Simulation summary

PBEsol predicts that Pd2Si (space group P-62m) (at 5 GPa) has a computed band gap of 0.00 eV. Experimentally, Pd2Si (P-62m) at ambient pressure has a band gap of 0 eV (a metal, no gap).